DFT results

At the r²SCAN+rVV10 level, an F atom (bonded to 2 Al of the surface) of reacted WF6 (split into F5W (on Al and Ni) and F (on Al)) on clean NiAl(110) (areal coverage of 1.08 per square nanometer) (remark: other products may be lower) shows a shortest F–Al_surf bond distance of 1.82 Å, a maximum bond length r_max(F–Al_surf) of 1.93 Å and a vertical position with respect to the top non-H surface atom prior to adsorption of 1.5 Å.